First-principles data

| Compound | Space group | Functional | Remark | Bulk modulus K [GPa] |
|---|---|---|---|---|
| Ti<sub>3</sub>Te<sub>2</sub>Se | R32 | optB88-vdW | - | 96 |
| TiAuGa | F-43m | DFT (PBEsol) | - | 134 |
| MgZn<sub>5</sub>S<sub>2</sub>Te<sub>4</sub> | P3m1 | DFT (PBEsol) | - | 52 |
| Sr<sub>4</sub>PtPd | C2/m | r2SCAN meta-GGA | - | 19 |
| Zr<sub>2</sub>TaNb<sub>5</sub>O<sub>12</sub> | P1 | DFT (PBEsol) | - | 144 |
| Ba2ZnWO6 | Fm-3m | DFT (PBEsol) | - | 143 |
| Ba<sub>2</sub>TiFeO<sub>6</sub> | Fm-3m | DFT (PBEsol) | doubtful | 181 |
| Ta<sub>2</sub>WNb | F-43m | DFT (PBEsol) | - | 230 |